r2SCAN meta-GGA predicts that C on Si's site near the interface of nitrided SiO2 on the polar faces of 4H-SiC (1.1 Å into the 4H-SiC from interface 2, the C face, (000-1), of 4H-SiC against nitrided SiO2, at a site bonded to 2 C + 2 N, Fermi level at the VBM of 4H-SiC, against graphite and Si) (remark: one site in one model; includes a wider rearrangement of the stack; not checked against measurements) has a defect formation energy E_f for q = 0 of 5.10 eV. r2SCAN+rVV10//rev-vdW-DF2 gives SiH3SiH2/Si-terminated NiSi2(111) with an Cl precoverage of 9.5 nm⁻² (supercell area of 1.15 nm²) (remark: the same calculation in rev-vdW-DF2 missed its lab check on clean surfaces; the surface itself rearranges; the layer rearranges into a higher form than its reference, and a lower one may exist) an E_f (vs. SiH4(g), H2(g)) of 0.59 eV and a weakening of adsorption relative to the clean surface (positive if weaker) of 1.39 eV. r2SCAN+rVV10//rev-vdW-DF2 predicts that CHCCHCHCC on Rh(100) (remark: the same calculation in rev-vdW-DF2 missed its lab check) has an E_f (vs. CH4(g), H2(g)) of 5.84 eV. rev-vdW-DF2 gives Al(CH3CH(CH2)CH3)2 adsorbed on Al-terminated D023-ZrAl3(110) (remark: this method missed its lab check; some starts fell apart, so it may be short-lived) a formation energy E_f with respect to solid aluminum and gaseous CH4 and H2 of 4.06 eV. optB88-vdW//rev-vdW-DF2 predicts that SiH3SiHSiH3 on Si-terminated tetragonal WSi2(112) with 9.6 preadsorbed Si atoms/nm² (supercell area of 1.24 nm²) (remark: the same calculation in rev-vdW-DF2 missed its lab check on clean surfaces; the surface itself rearranges) has an E_f (vs. SiH4(g), H2(g)) of -0.95 eV and a weakening of adsorption relative to the clean surface (positive if weaker) of 0.21 eV. RPBE//rev-vdW-DF2 predicts that NH2 adsorbed on Ir(111) precovered with 1.2 (Cp) per nm² (1.61 nm² cell) (remark: the same calculation in rev-vdW-DF2 missed its lab check on clean surfaces) has an E_f (vs. NH3(g), H2(g)) of 0.27 eV. r2SCAN meta-GGA predicts that missing O atom near the interface of amorphous ZrO2 with amorphous Al2O3 (z = 0.0 Å into a-Al2O3 (z = 0 at interface 1), bonding neighbors: 2 Al, 1 Zr, EF = 0 at the a-ZrO2 VBM, O2 molecules as chemical potential reference) (remark: one site in one model; a lower structure may be missing; not checked against measurements) has a defect formation energy E_f for q = +2 of -1.38 eV. HSE06 hybrid DFT gives aluminum vacancy (V_Al) in the vicinity of the Al2O3/Al0.25Ga0.75N(0001) interface (4.1 Å into the Al0.25Ga0.75N from interface 2, the N face, (000-1), of Al0.25Ga0.75N against Al2O3, at a site bonded to 4 N, Fermi level at the VBM of Al0.25Ga0.75N, against fcc Al) (remark: one site in one model; a hybrid's energy for a metal is a doubtful reference; not checked against measurements) a defect formation energy E_f for q = 0 of 9.67 eV, a defect formation energy E_f for q = -1 of 11.16 eV, a defect formation energy E_f for q = -2 of 13.15 eV and a defect formation energy E_f for q = -3 of 15.57 eV. DD-PBE0 gives a molecule of O2 occupying an interstice of a low-density amorphous InGaZnO4 network (mass density 4.75 g/cm³) (adjacent to a void, where the 0 charge state is a spin-triplet O2 molecule with one O coordinated to Zn at 2.42 Å and the other to no cation, EF at the conduction band edge, with respect to gaseous O2) (remark: a learned potential made the glass; not checked against measurements, and a related check on crystals missed; without dispersion; one site in one model) an E^f (q = 0) of -0.02 eV, an E^f (q = -1) of -1.08 eV and an E^f (q = -2) of -1.91 eV. r2SCAN+rVV10//rev-vdW-DF2 gives OOH adsorbed on C2H5-precovered Ru(0001) with 5.9 C2H5 per nm² (supercell area of 1.02 nm²) (remark: the same calculation in rev-vdW-DF2 missed its lab check on clean surfaces; an adsorbed state may be short-lived) an E_f (vs. H2O(g), H2(g)) of 3.51 eV. HISS gives a Si vacancy near the interface in a HfO2/SiO2/Si(001) stack (interface 1 (upper (001) face of Si, against SiO2), 7.2 Å into the Si, site coordinated by 4 Si, EF at VBM of Si, Si reference) (remark: one site in one model; not checked against measurements) a defect formation energy E_f for q = -2 of 6.80 eV. HISS predicts that tungsten on the silicon site near the SiO2/Si3N4 interface (1.2 Å into the amorphous SiO2 from interface 2, at a site bonded to 1 N + 3 O, Fermi level at the VBM of amorphous Si3N4, against bcc W and Si) (remark: one site in one model; includes a wider rearrangement of the stack; not converged with the cell's size; a hybrid's energy for a metal is a doubtful reference; not checked against measurements) has a defect formation energy E_f for q = -2 of 13.03 eV. optB88-vdW//rev-vdW-DF2 predicts that H adatom added to Al/Ir-terminated IrAl(110) precovered with H at 11.7 nm⁻² (supercell area of 1.02 nm²) (remark: the same calculation in rev-vdW-DF2 missed its lab check on clean surfaces) has an energy of formation from H2(g) of -0.40 eV and a weakening of adsorption relative to the clean surface (positive if weaker) of 0.18 eV. HISS predicts that an Al vacancy near the Si3N4/polar-Al0.25Ga0.75N interfaces (3.2 Å into the Al0.25Ga0.75N from interface 1, the metal face, (0001), of Al0.25Ga0.75N against Si3N4, at a site bonded to 4 N, Fermi level at the VBM of Al0.25Ga0.75N, against fcc Al) (remark: one site in one model; the defect moves or rebonds away from this site; a hybrid's energy for a metal is a doubtful reference; not checked against measurements) has a defect formation energy E_f for q = -1 of 11.43 eV and a defect formation energy E_f for q = -2 of 13.74 eV. HSE06 (relaxed in HSE06) predicts that (N2)_i in amorphous In–Ga–Zn–O (In:Ga:Zn = 1:1:4) (for EF at the CB minimum and a reservoir of N2 gas, at the edge of a void where it settles at charge 0 as undissociated N2, one N having zero metal coordination and its partner attached to Zn at 2.46 Å) (remark: a learned potential made the glass; not checked against measurements; without dispersion; one site in one model; includes a lasting rearrangement of the glass) has an E^f (q = 0) of 1.50 eV. optB88-vdW//rev-vdW-DF2 gives CH2CH2OH adsorbed on C6H6-precovered Mo(110) with 1.7 C6H6 per nm² (supercell area of 1.75 nm²) (remark: the same calculation in rev-vdW-DF2 missed its lab check on clean surfaces) a formation energy E_f with respect to gaseous CH4, H2O and H2 of 1.07 eV. HSE06 hybrid DFT gives H interstitial (H_i) near the interface, o-Hf0.5Zr0.5O2(100) on a-Al2O3 (6.5 Å into the orthorhombic Hf0.5Zr0.5O2 from interface 1, bonded to 1 O at charge +1, bonded to 1 Hf + 1 Zr at charge -1, Fermi level at the VBM of orthorhombic Hf0.5Zr0.5O2, against H2 molecules) (remark: one site in one model; its depth differs with its charge; not checked against measurements) a defect formation energy E_f for q = +1 of -2.81 eV and a defect formation energy E_f for q = -1 of 5.24 eV. HISS predicts that Al on Ga's site near the interface of pseudomorphic Al0.25Ga0.75N on GaN(0001) (4.2 Å into the GaN from interface 2, the N face, (000-1), of GaN against Al0.25Ga0.75N, at a site bonded to 4 N, Fermi level at the VBM of GaN, against fcc Al and α-Ga) (remark: one site in one model; a hybrid's energy for a metal is a doubtful reference; not checked against measurements) has a defect formation energy E_f for q = 0 of -1.94 eV. HSE06 hybrid DFT predicts that H_O in a-InSnO (In:Sn = 5:1) (average over sites, Fermi energy at the conduction band bottom, with respect to ½O2 and ½H2) (remark: a learned potential made the glass; not checked against measurements) has an E^f (q = +1) of 2.44 eV. RPBE//rev-vdW-DF2 predicts that CH3CHCH surface species on a NiAl(100) slab with aluminum termination (remark: the same calculation in rev-vdW-DF2 missed its lab check) has an E_f (vs. CH4(g), H2(g)) of 2.72 eV. r2SCAN meta-GGA gives C at an interstitial site near the interface between (0001)-oriented 4H-SiC and its Al2O3 overlayer (5.4 Å into the 4H-SiC from interface 2, the C face, (000-1), of 4H-SiC against Al2O3, bonded to 1 C + 2 Si at charge +2, bonded to 4 Si at charge -2, Fermi level at the VBM of 4H-SiC, against graphite) (remark: one site in one model; its depth differs with its charge; not checked against measurements) a defect formation energy E_f for q = +2 of 4.46 eV and a defect formation energy E_f for q = -1 of 8.38 eV. r2SCAN meta-GGA gives a Ge vacancy near the SiO2/relaxed Si0.25Ge0.75(001) interface (interface 2, 3.3 Å on the Si0.25Ge0.75 side, 3 Ge + 1 Si coordination at the site, EF = EV of Si0.25Ge0.75, vs. Ge) (remark: one site in one model; the defect moves or rebonds away from this site; its rebonding leaves an atom further out short of a bond; not converged with the cell's size; not checked against measurements) a defect formation energy E_f for q = -4 of 4.71 eV. HISS predicts that Fe_Ga near the a-Al2O3/a-InGa3Zn2O8 interface (0.4 Å into the amorphous InGa3Zn2O8 from interface 1, at a site bonded to 4 O, Fermi level at the VBM of amorphous InGa3Zn2O8, against bcc Fe and α-Ga) (remark: one site in one model; a hybrid's energy for a metal is a doubtful reference; not checked against measurements) has a defect formation energy E_f for q = 0 of 0.47 eV and a defect formation energy E_f for q = -1 of 3.97 eV. HISS predicts that interstitial H near the interface of Si3N4 on GaN(1-100) (3.4 Å into the amorphous Si3N4 from interface 2, bonded to 1 N at charge +1, bonded to 1 Si at charge -1, Fermi level at the VBM of GaN, against H2 molecules) (remark: one site in one model; the H stays a proton, with its electrons on the stack's own atoms; not checked against measurements) has a defect formation energy E_f for q = 0 of 1.23 eV. rev-vdW-DF2 predicts that CH3CCHC(CH2)O surface species on a Ni2Al3(10-11) slab with aluminum termination (remark: this method missed its lab check) has a formation energy E_f with respect to gaseous CH4, H2O and H2 of 3.26 eV. r2SCAN+rVV10//rev-vdW-DF2 predicts that PH2 on the mixed aluminum/ruthenium-terminated RuAl (110) surface (remark: the same calculation in rev-vdW-DF2 missed its lab check; the slab's lower magnetic state isn't used) has an E_f (vs. PH3(g), H2(g)) of -2.32 eV. RPBE//rev-vdW-DF2 predicts that cyclo-[CH2CH2CH2CH2CH] on Si-terminated Mo5Si3(110) (remark: the same calculation in rev-vdW-DF2 missed its lab check) has an E_f (vs. CH4(g), H2(g)) of 4.69 eV. r2SCAN meta-GGA gives V_P near the interface of an Al2O3 layer on the In-terminated InP(001) surface (8.0 Å into the InP from interface 1, the upper cation-terminated (001) face of InP against Al2O3, at a site bonded to 4 In, Fermi level at the VBM of InP, against black P) (remark: one site in one model; not checked against measurements) a defect formation energy E_f for q = +1 of 2.10 eV, a defect formation energy E_f for q = 0 of 2.94 eV and a defect formation energy E_f for q = -1 of 3.65 eV. r2SCAN meta-GGA predicts that H interstitial near the amorphous Al2O3/amorphous SiO2 interface (host a-SiO2, depth from interface 1: 0.7 Å, bonded neighbors: 1 O at q = +1, 2 Al at q = -1, Fermi level: VBM of a-Al2O3, reservoir: H2 molecules) (remark: one site in one model; not checked against measurements) has a defect formation energy E_f for q = +1 of -2.07 eV and a defect formation energy E_f for q = 0 of 2.20 eV. HSE06+D3(BJ) predicts that V_O near the interface of amorphous Al2O3 deposited on monolayer WSe2 (4.8 Å inside amorphous Al2O3 from interface 1, site coordinated by 3 Al, Fermi level at the valence band maximum of single-layer WSe2, relative to O2 molecules) (remark: one site in one model; includes a wider rearrangement of the stack; a lower structure may be missing; not checked against measurements) has a defect formation energy E_f for q = +2 of 4.51 eV. HISS predicts that the O interstitial at SiO2/polar GaN interfaces (6.2 Å into the amorphous SiO2 from interface 1, the Ga face, (0001), of GaN against SiO2, bonded to 1 O + 1 Si at charge +1, bonded to 1 Ga + 1 Si at charge -2, Fermi level at the VBM of GaN, against O2 molecules) (remark: one site in one model; its depth differs with its charge; not checked against measurements) has a defect formation energy E_f for q = +1 of 1.37 eV, a defect formation energy E_f for q = -1 of 3.41 eV and a defect formation energy E_f for q = -2 of 6.44 eV. HISS predicts that interstitial O near the interface of SiO2 on Si0.75Ge0.25(001) strained to Si (3.7 Å into the amorphous SiO2 from interface 2, bonded to 1 O + 1 Si at charge 0, bonded to 2 Si at charge -2, Fermi level at the VBM of Si0.75Ge0.25, against O2 molecules) (remark: one site in one model; the defect moves or rebonds away from this site; not checked against measurements) has a defect formation energy E_f for q = -2 of 2.40 eV.